## Co2Al3 [I4/mmm], Mn substituting for Co, 1 in 10
mBEEF results
remark: doubtful: it includes the strain energy of another functional's geometry
substitutional energy: 1.39 eV

## GaZn2CaSi, (100)-oriented film, thickness: approx. 8 Å, indexing: ordered cell, substitution: Ba for outermost Ca
r2SCAN meta-GGA results
work function: 3.25 eV

## orthorhombic Sn5Nb [Pmma], vanadium substituting for Nb, sublattice concentration 1/4
DFT (PBEsol) results
average DOS within approximately ±0.4 eV of the Fermi level: 0.526 states/eV per atom

## Ta3W2Mo4 [P-3m1], neutral Mo vacancy (next to 1 Mo, 4 Ta and 3 W), 36-atom cell, from the pure elements
optB88-vdW results
remark: doubtful: it includes the strain energy of another functional's geometry
formation energy: 3.76 eV